Calculated properties

HI on the Al-terminated (10-11) surface of Ni2Al3 was studied in detailed balance with unit sticking on optB88-vdW//rev-vdW-DF2 (remark: the same calculation in rev-vdW-DF2 missed its lab check on binding energies; some starts fell apart, so it may be short-lived), where its log10 k_des (s⁻¹) at 200 °C equals 10.0, its log10 k_des (s⁻¹) at 300 °C equals 10.7 and its log10 k_des (s⁻¹) at 400 °C equals 11.2.

Within detailed balance with unit sticking on RPBE//rev-vdW-DF2, HCHO on Si/Ti-terminated Ti5Si3(0001) (remark: the same calculation in rev-vdW-DF2 missed its lab check on binding energies; the program warned about an electronic state) is found to have a log10 k_des (s⁻¹) at 200 °C of -5.8, a log10 k_des (s⁻¹) at 300 °C of -1.8 and a log10 k_des (s⁻¹) at 400 °C of 0.9.

Within detailed balance with unit sticking on optB88-vdW//rev-vdW-DF2, Al(C2H5)F2 on Al/Ru-terminated RuAl(110) (remark: the same calculation in rev-vdW-DF2 missed its lab check on binding energies) is found to have a log10 k_des (s⁻¹) at 200 °C of -0.2, a log10 k_des (s⁻¹) at 300 °C of 3.0 and a log10 k_des (s⁻¹) at 400 °C of 5.2.

Within detailed balance with unit sticking on RPBE//rev-vdW-DF2, Cu(P(CH3)3)(acac) adsorbed on Al/Cu-terminated η2-CuAl(001) (axes b < c < a) (acac: acetylacetonate) (remark: the same calculation in rev-vdW-DF2 missed its lab check on binding energies) is found to have a log10 k_des (s⁻¹) at 200 °C of 5.1, a log10 k_des (s⁻¹) at 300 °C of 7.4 and a log10 k_des (s⁻¹) at 400 °C of 9.1.

Within detailed balance with unit sticking on optB88-vdW//rev-vdW-DF2, CO adsorbed at the Si-terminated ZrSi2(021) surface, indexed with c < a < b (remark: the same calculation in rev-vdW-DF2 missed its lab check on binding energies) is found to have a log10 k_des (s⁻¹) at 200 °C of 4.4, a log10 k_des (s⁻¹) at 300 °C of 6.3 and a log10 k_des (s⁻¹) at 400 °C of 7.7.

Within detailed balance with unit sticking on r²SCAN+rVV10//rev-vdW-DF2, the Pt(CH3)2(CO)2/Pt(111) adsorption system (remark: the same calculation in rev-vdW-DF2 missed its lab check on binding energies) is found to have a log10 k_des (s⁻¹) at 200 °C of -15.4, a log10 k_des (s⁻¹) at 300 °C of -9.6 and a log10 k_des (s⁻¹) at 400 °C of -5.5.

Co(acac)2 adsorbed on the Al/Co termination of CoAl(110) (acac: acetylacetonate) was studied in detailed balance with unit sticking on optB88-vdW//rev-vdW-DF2 (remark: the same calculation in rev-vdW-DF2 missed its lab check on binding energies; the program warned about an electronic state), where its log10 k_des (s⁻¹) at 200 °C equals -10.0, its log10 k_des (s⁻¹) at 300 °C equals -4.2 and its log10 k_des (s⁻¹) at 400 °C equals -0.2.

Within detailed balance with unit sticking on rev-vdW-DF2, Ni(EtCp)2 adsorbed on Ni/Si-terminated NiSi(010) (axes b < a < c) (remark: this method missed its lab check on binding energies) is found to have a log10 k_des (s⁻¹) at 200 °C of -4.3, a log10 k_des (s⁻¹) at 300 °C of 0.0 and a log10 k_des (s⁻¹) at 400 °C of 3.1.